Calculated properties

Crystal, Symmetry, Case, Method, Remark, Result
Zn-doped Σ5 (210)[001] symmetric tilt grain boundary of bcc W, -, 0.90 nm² per solute atom, DFT (PBEsol), only its sign in r2SCAN was checked against measurements; the fracture surfaces are metastable, Rice-Wang change in the work of separation per solute atom (negative if embrittling) (solute at its most stable site on either fracture surface) -1.33 eV
"thermally activated (plasma-free) ALD of NiAl on NiAl(100) with Al termination, half-cycles in the order Ni(CH2CHCH2)2, Al(CH3)3", -, "doses: 10 Pa for 2 s then 100 Pa for 10 s, with 5 s purges", a mean-field microkinetic model on RPBE//rev-vdW-DF2 (worse than guessing on published processes), "this model missed its lab check; growth from the precursor alone may be false; the model has no sink for the precursor's carbon, so any that stays limits growth; the cycles deposit an excess of the co-reactant's metal, with solid C favoured; the co-reactant alone keeps depositing its own metal", net Al growth per cycle (400 °C) 4.0 atoms/nm²; net Ni growth per cycle (400 °C) 0.00 atoms/nm²
"clean, dimerized Si0.5Ge0.5(100) with p(2x2) dimer buckling", -, "F atom (bonded to Si of the surface) of reacted BF3 (split into BF2 (on Ge) and F (on Si)), adsorption density 0.82 nm⁻²", PBEsol ΔSCF on r2SCAN+rVV10 geometries, "its lab check passed, but had no case like this; one random arrangement of the alloy; other products may be lower", "core-level F 1s binding energy (from the vacuum level of the adsorbate-free surface, calibrated to one measured line) 690.28 eV"
a-InGaZnO (In:Ga:Zn = 1:4:1), -, "O atom (bonded to 2 In, 1 Ga and 1 Zn at 1.93 to 2.36 Å), quenched structure 3, no defects", LAK on r2SCAN geometries, such values missed their lab check; a learned potential made the glass, quadrupole coupling C_Q of ¹⁷O 3.89 MHz
"HF-treated Si(111) (starting termination of one H per top Si, uptake of 0.9 HF per nm²)", -, "recoil ejection of H from the surface, momentum imparted along the outward normal to H lying 0.69 Å below the uppermost atom and held to the surface by 1 H-Si bond, 1.15 nm² surface cell at 0 K", r2SCAN molecular dynamics, "this method missed its lab check on differences between elements' cohesive energies; from the kinematics of one elastic head-on hit from behind, so not a sputtering threshold", minimum He ion energy to give the threshold recoil 5.53 eV; minimum Ne ion energy to give the threshold recoil 19.6 eV; minimum Ar ion energy to give the threshold recoil 37.0 eV; minimum Kr ion energy to give the threshold recoil 75.6 eV; minimum Xe ion energy to give the threshold recoil 117 eV; minimum electron energy to give the threshold recoil 1.63 keV
extra O atom at an interstitial site near the amorphous La2O3/amorphous SiO2 interface, -, "4.4 Å into the amorphous La2O3 from interface 1, bonded to 2 La + 1 Si at charge +2, bonded to 2 La + 1 Si at charge -2, Fermi level at the VBM of amorphous La2O3, against O2 molecules", HISS, one site in one model; the defect moves or rebonds away from this site; its depth differs with its charge; not checked against measurements, formation energy (charge +2) -3.86 eV
gas-phase protolysis ScCp2Cl + CH3CH2OH → Sc(CH3CH2O)Cp2 + HCl, -, -, r2SCAN-D4//ωB97X-D3(BJ), the same calculation in ωB97M-V missed its lab check on transition metals' reaction enthalpies, reaction enthalpy at 298 K 47.2 kJ/mol
θ-aluminium oxide, -, "Si replacing Al, Al site, CN = 4 (O), d_avg = 1.77 Å, M = 1 μB (q = 0), 0 μB (q = -1)", r2SCAN meta-GGA, one charge is never the lowest (negative U); such energies were too low in their lab check, vertical photoionization energy (electron release from charge -1) 2.07 eV; vertical emission energy if radiative (hole capture at charge -1) 3.50 eV
a-InGaZnO (In:Ga:Zn = 1:2:1), -, "O atom (bonded to 2 In, 1 Ga and 1 Zn; 3.73 Å from the defect) at interstitial H (charge -1; as a hydroxyl; nearest metals Ga at 2.3 Å, Ga at 2.3 Å, Zn at 2.8 Å, Zn at 3.0 Å and In at 3.0 Å)", r2SCAN meta-GGA, "not checked against measurements; a learned potential made the glass; metals trap two of the electrons, and in HSE06 such forms are almost never as stable as charge +1; includes a lasting rearrangement of the glass; without the cell's charged background, about 0.2 eV higher per unit of positive charge; with the core hole its sign may differ", initial-state O 1s binding-energy shift (relative to its element's mean in the defect-free film) 0.01 eV; initial-state O 1s binding-energy shift (relative to the same atom without the defect) 0.14 eV
"SiH2I2(ads) → SiH2I(ads) + I(ads) on C54 TiSi2(111) (Si termination, CH3CH(CH3)O precoverage 4.4 nm⁻²)", -, 1.36 nm² surface supercell, harmonic transition-state theory on RPBE//rev-vdW-DF2, "the layer has a lower arrangement that the search missed; the surface itself rearranges; counts from the reactant's rearranged layer; the top may be too high, as its layer is in a higher form than the reactant's; the search may have missed a lower arrangement of the layer; getting through the layer probably has a higher barrier; no saddle, and the path may rise further", "log10 of the reaction probability per collision from the gas (300 °C, if the layer doesn't block it) -28.0"
In2O3 (Ia-3) doped with zirconium to 4.8×10²⁰ cm⁻³ (1.56% of the indium sites), -, "ordered neutral dopants, site CN = 6 (O neighbors), undoped-host lattice (r2SCAN), site sym. 2, w/o SOC", TASK on r2SCAN geometries, "not checked against measurements; another form is close in energy, and other methods may prefer it", mean energy of the Zr d level in the conduction band (above the valence band edge) 5.84 eV; bottom of the Zr d level in the conduction band (above the valence band edge) 5.47 eV; top of the Zr d level in the conduction band (above the valence band edge) 6.30 eV; filling of the Zr d level in the conduction band 0.0 %; share on Zr of the Zr d level in the conduction band 42 %
gallium(III) antimonide (GaSb), No. 216, under [100] uniaxial tensile stress, RPBE, -, true tensile stress (at 1% tensile strain) 0.51 GPa; true tensile stress (at 2.5% tensile strain) 1.32 GPa; true tensile stress (at 5% tensile strain) 2.68 GPa; true tensile stress (at 7.5% tensile strain) 4.02 GPa; true tensile stress (at 10% tensile strain) 5.26 GPa; true tensile stress (at 12.5% tensile strain) 6.43 GPa
trimolybdenum silicide (Mo3Si), No. 223, "V_Mo–P complex, P coordinated by 6 Mo and 3 Si, vacancy formation energy included, P referenced to P2 gas and removed Mo to elemental Mo", r2SCAN meta-GGA, not checked against measurements, solution energy (without zero-point energy) 0.43 eV; solution energy (with zero-point energy) 0.45 eV
β-Ga2O3, C2/m, "F on O's site next to Ti on Ga's site, charge +1, spin 1/2, on the O site with 3 Ga at a mean 1.91 Å and the Ga site with 6 O at a mean 2.00 Å, about C1 symmetry, nucleus: Ga with 4 O at 1.82 to 1.87 Å, 3.39 Å from the atom with the most spin", DD-PBE0 on HSE06 geometries, the isotropic part lacks core polarization, isotropic ⁶⁹Ga hyperfine coupling a 20.0 MHz; axial ⁶⁹Ga hyperfine coupling b (A∥ = a + 2b) 0.93 MHz
a-InGaZnO (In:Ga:Zn = 1:3:2), -, "O atom (bonded to 1 In, 1 Ga and 2 Zn; 2.55 Å from the defect) at an O vacancy (charge 0; the missing O was bonded to 2 Ga and 1 Zn; nearest metals Ga at 1.5 Å, Ga at 1.5 Å, Zn at 2.0 Å, Ga at 2.9 Å and Zn at 3.5 Å)", r2SCAN meta-GGA, not checked against measurements; a learned potential made the glass; with the core hole its sign may differ, initial-state O 1s binding-energy shift (relative to its element's mean in the defect-free film) 0.11 eV; initial-state O 1s binding-energy shift (relative to the same atom without the defect) 0.14 eV
α-quartz SiO2(10-10) with 7.6 vicinal silanols per nm², -, "band of the antisymmetric C-H stretch of CH3 bonded to Si (6 modes per cell) at the reacting site after the step O-H* + SiMe3(NMe2) → O-SiMe3* + HNMe2, 1.3 nm² cell", HSE06-D3(BJ), such values missed their lab check in r2SCAN+rVV10; the product may have lower forms, harmonic wavenumber (intensity-weighted mean) 3128 cm-1
InF3 surface with (01-12) orientation, -, "ligand transfer F* + AlCl3 → Cl* + AlFCl2, which hands Cl to a top In atom (originally bonded to 6 F), surface unit cell of 1.17 nm²", rev-vdW-DF2//r2SCAN+rVV10, not checked against measurements, energy of the most strongly bound state found (relative to the separated reactants) -2.87 eV; reaction energy (from the most strongly bound state found to the separated products) 2.28 eV
amorphous In-Zn oxide (In:Zn = 1:2), -, "Zn atom (neighbours O at 1.96, 2.02, 2.02 and 2.07 Å; nearest metal Zn at 3.17 Å; 2.24 Å from the defect) at interstitial H (charge +1; as a hydroxyl; nearest metals Zn at 2.2 Å, Zn at 2.5 Å, In at 2.6 Å, In at 2.6 Å and In at 2.8 Å)", LAK ΔSCF on r2SCAN geometries, "not checked against measurements; a learned potential made the glass; without the cell's charged background, about 0.2 eV higher per unit of positive charge", core-level Zn 2p binding-energy shift (relative to its element's mean in the defect-free film) 0.24 eV
amorphous oxide of Ga and Zn in the atomic ratio 5:1, -, "Ga atom (bonded to 4 O; 2.89 Å from the defect) at interstitial H (charge -1; as a hydroxyl; nearest metals Ga at 2.4 Å, Ga at 2.5 Å, Ga at 2.5 Å, Ga at 2.7 Å and Ga at 2.9 Å)", LAK on r2SCAN geometries, such values missed their lab check; a learned potential made the glass; metals trap two of the electrons; includes a lasting rearrangement of the glass, quadrupole coupling C_Q of ⁷¹Ga 12.3 MHz
F out-diffusion at the stepped Rh(211) surface, -, "θ_F = 5.6 nm⁻² (4 atoms/cell), least-bound atom, IS: lowest minimum at depth 2.15–4.3 Å, FS: lowest subsurface minimum at depth ≤ 2.15 Å, rest of the adlayer still adsorbed", RPBE on rescaled rev-vdW-DF2 geometries, "not checked against measurements; the saddle leads to a state with a displaced host atom; not the effective barrier, as the route passes a lower minimum that would trap the atom", energy of the saddle point relative to the starting site (without zero-point energy) 0.22 eV
(110)-oriented GaAs whose outermost Ga atoms each carry one OH and whose outermost As atoms each carry one H, -, "Si atom (in Cl5Si2; bonded to 3 Cl and Si) of the adsorbed product of the step O-H* + Si2Cl6 → O-Si(SiCl3)Cl2* + HCl (SiCl3 = trichlorosilyl), adsorption density 0.74 nm⁻²", r2SCAN ΔSCF on r2SCAN+rVV10 geometries, "its lab check passed, but had no case like this; the surface is metastable, as it has a lower form; the product may have lower forms", "core-level Si 2p3/2 binding energy (from the vacuum level of the adsorbate-free surface, calibrated to one measured line) 107.93 eV"
amorphous oxide of In and Zn in the atomic ratio 5:1, -, "O atom (bonded to 3 In and 1 Zn; to 3 In without the defect; 3.10 Å from the defect) at an O vacancy holding one H (charge -1; as H on metal; the missing O was bonded to 4 In; nearest metals In at 2.0 Å, In at 2.2 Å, In at 2.3 Å, In at 2.4 Å and Zn at 3.3 Å)", r2SCAN meta-GGA, "not checked against measurements; a learned potential made the glass; it may ionize in a larger cell; metals trap two of the electrons, and in HSE06 such forms are almost never as stable as charge +1; without the cell's charged background, about 0.2 eV higher per unit of positive charge; with the core hole its sign may differ", initial-state O 1s binding-energy shift (relative to its element's mean in the defect-free film) -0.13 eV; initial-state O 1s binding-energy shift (relative to the same atom without the defect) 0.09 eV
monoclinic hafnium dioxide, No. 14, "H interstitial defect next to a Hf vacancy defect, spin-polarized, total moment 1 μB at charge state -2 and 0 μB at charge state -3", HISS, "one charge is never the lowest (negative U); the host also self-traps holes; from an extrapolated curve; such barriers missed their lab check, and real ones can be far lower", classical capture barrier from the configuration-coordinate curves (hole capture at charge -3) 0.10 eV
N on Si's site with added H near the interface of pseudomorphic Si0.75Ge0.25 on Si(001), -, at a depth of 0.3 Å in the Si0.75Ge0.25 from interface 1, r2SCAN meta-GGA, one site in one model; not checked against measurements, binding energy (positive if bound) relative to a free H atom (charge +1 before and after) 2.32 eV; binding energy (positive if bound) relative to a free H atom (charge -1 before and after) 2.06 eV
gaseous Co(CO)2(NO)(PMe3), -, name: dicarbonyl(nitrosyl)(trimethylphosphine)cobalt, binary-encounter-Bethe (BEB) theory on Hartree-Fock orbitals with an ωB97M-V threshold, not checked against measurements; its ionization threshold is unsure; spin-contaminated, total electron-impact ionization cross section at 50 eV 18.8 Å²; total electron-impact ionization cross section at 70 eV 20.9 Å²; total electron-impact ionization cross section at 100 eV 21.3 Å²; total electron-impact ionization cross section at 200 eV 18.2 Å²; total electron-impact ionization cross section at 500 eV 11.4 Å²; total electron-impact ionization cross section at 1000 eV 7.12 Å²
2H-MoS2, P63/mmc, "Nb on Mo's site next to O on S's site, 2H polytype, at the measured lattice, charge -1, Cs symmetry, local vibrational mode: the 2nd highest of 4", RPBE, may lie within the host's longitudinal optical band, harmonic wavenumber 474 cm-1
amorphous oxide of Ga and Zn in the atomic ratio 1:1, -, "Ga atom (bonded to 4 O; 3.65 Å from the defect) at interstitial H (charge +1; as a hydroxyl; nearest metals Zn at 2.3 Å, Zn at 2.4 Å, Zn at 2.4 Å, Zn at 2.6 Å and Ga at 3.6 Å)", LAK on r2SCAN geometries, such values missed their lab check; a learned potential made the glass, quadrupole coupling C_Q of ⁷¹Ga 16.9 MHz
"hydroxylated anatase TiO2(001), with 4.7 terminal OH per nm²", -, "reaction O-TiBr3* + H2O → O-TiBr2(OH)* + HBr (co-reactant's ligand exchange; following O-H* + TiBr4 → O-TiBr3* + HBr; the grafted Ti is bonded to one O and one OH of the surface), 1.28 nm² cell", RPBE//r2SCAN+rVV10, r2SCAN+rVV10 missed its lab check on barriers; the barrier may be largely the molecule's release from another site; the saddle covers only part of the step; the saddle may be that of another motion, "activation barrier (largest rise from a minimum to a saddle) 0.22 eV; transition-state energy (relative to the separated reactants) 0.26 eV; reverse barrier (from an intermediate) 0.11 eV; overall barrier (largest rise from any state to a later one, desorption included) 0.51 eV"
a-InGaZnO (In:Ga:Zn = 2:1:3), -, "Zn atom (bonded to 4 O; 3.61 Å from the defect) at interstitial H (charge -1; as H on metal; nearest metals Ga at 1.6 Å, Zn at 1.9 Å, Zn at 3.1 Å, In at 3.2 Å and In at 3.3 Å)", HSE06 on r2SCAN geometries, such values missed their lab check; a learned potential made the glass; usually not the lowest form at this charge; includes a lasting rearrangement of the glass, quadrupole coupling C_Q of ⁶⁷Zn 18.8 MHz
amorphous Ta3N5, -, "reaction Ta-N + NH3 → Ta-NH2 + H-N of one molecule with one Ta-N bond, at one 1.97 Å bond picked for a low transition state, with the attacked Ta bonded to 5 N, and the leaving N to 3 Ta at angles of 100° and 135° to the bond, in the product", r2SCAN+rVV10, a learned potential made the glass; other bonds change too; the attacked bond doesn't fully break, Bader charge of the attacked Ta 2.63 e; Bader charge of the leaving N -1.51 e; Bader charge of the molecule's N -1.33 e; Bader charge of the transferred H 0.45 e
4H-carborundum, -, "F interstitial defect next to S replacing C, 4H polytype, charge 0, spin 1/2, on the hexagonal site of C, about Cs symmetry, nucleus: Si with 4 C at 1.88 to 1.92 Å, 5.79 Å from the atom with the most spin", PBEsol on HSE06 geometries, probably depends on the cell's size; a mean over unlike nuclei or directions, net spin on the atom (in its Voronoi cell) 0.012 electrons
diffusion of the interstitial B along the coincidence interface of tetragonal MoSi2(110) with N-terminated TiN(111), -, "4:9 heterointerface supercell, azimuthal angle 0.1°, misfit strain of 0.9% and 0.6% accommodated in TiN", DFT (PBEsol), the same calculation in r2SCAN missed its lab check; an idealized interface; some host atoms leave their sites in the lowest form, segregation energy from the same defect in bulk MoSi2 (negative if bound) -2.63 eV